Calculated properties

compound & symmetry & theory & result \\
\hline
SrAuScTe$_3$ & #63 & r²SCAN+rVV10 & effective mass of electrons along the crystallographic a axis 0.36 m0; effective electron mass in the b direction 2.6 m0; electron effective mass along the c axis 3.1 m0 \\
Ca6NiSb2 & P-62m & r²SCAN+rVV10 & nickel 3d occupation number per atom 9.1; nickel 3d band centre (filled states only, valence band top at zero) -1.35 eV; antimony 5s occupation number per atom 1.8; antimony 5s band centre (filled states only, valence band top at zero) -9.42 eV; antimony 5p occupation number per atom 5.0; antimony 5p band centre (filled states only, valence band top at zero) -2.57 eV \\
WMo$_3$Te$_4$S$_4$ & #187 & r²SCAN+rVV10 & tungsten 5d occupation number per atom 4.8; barycentre of the filled part of the W 5d band referenced to the Fermi energy -4.26 eV; molybdenum 4d occupation number per atom 5.4; barycentre of the filled part of the Mo 4d band referenced to the Fermi energy -2.88 eV; tellurium 5s occupation number per atom 1.8; barycentre of the filled part of the Te 5s band referenced to the Fermi energy -11.42 eV \\
orthorhombic distrontium silicide & - & r²SCAN shifted to the HSE06 gap & long-wavelength refractive index 3.52; high-frequency dielectric constant ε$_∞$ 12.4; RI at 589 nm 4.17; long-wavelength Δn 0.041; birefringence (λ = 589 nm) 0.733; direct absorption onset at α = 1 μm⁻¹ 0.84 eV \\
C$_{15}$H$_9$NO$_3$ & #2 & r²SCAN+rVV10 & hole effective mass along b 1.8 m0; hole effective mass at 4° from the a axis 2.1 m0 \\
Ca$_{12}$Pd$_6$Bi & #204 & r2SCAN & closest Pd–Pd contact distance 2.65 angstrom; Ca–Pd nearest-neighbor distance 2.78 angstrom; Ca–Bi nearest-neighbor distance 3.67 angstrom \\
BaReO$_4$F & #12 & HSE06 & calculated energy gap 5.5 eV \\
Gd$_4$NCl$_5$ & #12 & r2SCAN & effective electron mass in the b direction 0.12 m0; electron effective mass along the c axis 1.7 m0; electron effective mass m* parallel to the reciprocal axis a* 15 m0 \\
Sr$_6$RhPd & #38 & r²SCAN+rVV10 & L* value 78; CIE a* -1; colour coordinate b* 4; C*$_{ab}$ 4 \\
Sr$_7$Mn$_7$O$_{20}$ & #10 & r²SCAN+U & manganese 3d occupation number per atom 4.8; manganese 3d band centre (filled states only, valence band top at zero) -4.03 eV; oxygen 2p occupation number per atom 5.1; oxygen 2p band centre (filled states only, valence band top at zero) -2.52 eV \\
Cs$_2$MgBe$_2$Se$_4$ & #12 & r²SCAN+rVV10 & energy above hull (E$_{hull}$) 38 meV atom⁻¹; cohesive energy 3.68 eV/atom; theoretical density 4.58 g cm⁻³ \\
La4NS3 & Cmmm & r2SCAN & interband imaginary permittivity ε″ at 0.5 eV 69; interband imaginary permittivity ε″ at 0.75 eV 38; interband imaginary permittivity ε″ at 1 eV 14; interband imaginary permittivity ε″ at 1.25 eV 6.8; interband imaginary permittivity ε″ at 1.5 eV 3.9; interband imaginary permittivity ε″ at 2 eV 1.5 \\
Ba$_2$Cu$_2$PaS$_5$ & #12 & r2SCAN & Cu–S nearest-neighbor distance 2.30 angstrom; Pa–S nearest-neighbor distance 2.69 angstrom; Ba–S nearest-neighbor distance 3.08 angstrom \\
C$_{14}$H$_{14}$ClNO$_2$S & #2 & r²SCAN+rVV10 & average partial charge on carbon by Bader partitioning 0.00 e; average partial charge on hydrogen by Bader partitioning 0.09 e; average partial charge on oxygen by Bader partitioning -1.39 e; average partial charge on nitrogen by Bader partitioning -1.41 e; average partial charge on sulfur by Bader partitioning 3.14 e; average partial charge on chlorine by Bader partitioning -0.23 e \\
La$_2$CuGa$_4$Al$_3$ & #115 & r2SCAN & lanthanum 5d occupation number per atom 2.2; barycentre of the filled part of the La 5d band referenced to the Fermi energy -2.65 eV; lanthanum 4f occupation number per atom 0.2; barycentre of the filled part of the La 4f band referenced to the Fermi energy -1.70 eV; copper 3d occupation number per atom 9.7; barycentre of the filled part of the Cu 3d band referenced to the Fermi energy -3.28 eV \\
La3GeSe2 & Immm & r²SCAN+rVV10 & L* value 61; CIE a* -1; colour coordinate b* -2; C*$_{ab}$ 2 \\
PbIn2GaBr5 & Cmc21 & r²SCAN+rVV10 & energy above hull (E$_{hull}$) 106 meV atom⁻¹; cohesive energy 2.82 eV/atom; theoretical density 5.15 g cm⁻³; formation energy with SOC -0.692 eV/atom \\
YNiAl & P-62m & r2SCAN & interband imaginary permittivity ε″ at 3 eV 13; interband imaginary permittivity ε″ at 5 eV 6.7 \\
Ba2Pd4GeBi3 & P-4m2 & r²SCAN+rVV10 & average partial charge on barium by Bader partitioning 1.28 e; average partial charge on palladium by Bader partitioning -0.61 e; average partial charge on germanium by Bader partitioning -0.10 e; average partial charge on bismuth by Bader partitioning -0.01 e \\
Cs$_3$NdBi$_2$Te$_6$ & #12 & r²SCAN+rVV10 & VB1–VB2 splitting 0.00 eV \\
FrCuUSe$_3$ & #63 & HSE06 & calculated smallest direct band-gap energy E$_g$,dir 2.22 eV \\
AgPdF3 & P21/m & r2SCAN & electron effective mass at 8° from [10−1] 1.3 m0; effective electron mass in the b direction 1.6 m0; electron effective mass at 14° from [101] 5.1 m0 \\
SrIn(BF$_4$)F$_2$ & #1 & r²SCAN+rVV10 & mean atoms-in-molecules (AIM) basin volume for Sr 17.2 Å3; mean atoms-in-molecules (AIM) basin volume for In 36.0 Å3; mean atoms-in-molecules (AIM) basin volume for B 1.0 Å3; mean atoms-in-molecules (AIM) basin volume for F 15.9 Å3 \\
BiCr$_2$TiO$_8$ & #65 & r²SCAN+U & L* value 53; CIE a* 4; colour coordinate b* -1; C*$_{ab}$ 4 \\